According to r2SCAN with half a core hole, the mean spectrum of 8 random O atoms in amorphous phase of In-Ga-Zn-O with 2:3:1 cation stoichiometry (quenched, defect-free, sample ID 2, 1 eV broadening applied, energy calibrant: measured ZnO peak) (remark: such values missed their lab check; a learned potential made the glass) has an onset of the O K-edge absorption (where the cross-section reaches 0.25 Mb) of 531.98 eV, a centroid of the O K-edge absorption (over 528 to 548 eV) of 538.83 eV, a peak energy of the O K-edge absorption (1st of 2 peaks) of 534.5 eV and a peak energy of the O K-edge absorption (2nd of 2 peaks) of 537.6 eV.
According to RPBE//rev-vdW-DF2, the reaction Ir(cod)(Cp)* + H* → Ir(cod)* + CpH* on Ir(211) (cod: 1,5-cyclooctadiene) (remark: an adsorbate's ring lies on the surface, and has nearly left its metal; the saddle is only one stage's, and another may be higher; the barrier may be far too high, as the path may not begin at the reactant's lowest pose; DFT didn't follow the whole path) has an activation barrier from the separately adsorbed reactants of 2.69 eV.
According to optB86b-vdW on r2SCAN geometries, Pt migration by the vacancy mechanism in RhAl [Pm-3m] (on Rh's site, paired with a vacancy of Rh) (remark: the same calculation in r2SCAN missed its lab check; an upper bound) has an activation energy of diffusion at a fixed vacancy concentration of 3.17 eV.
At the rev-vdW-DF2 with HSE06 band edges level, Nb_Pb in rock-salt PbSe (using elemental reference phases for the atomic chemical potentials) (remark: not checked against measurements) shows a formation energy with Fermi level in mid gap of 0.20 eV and a most stable charge with Fermi level in mid gap of 3 e.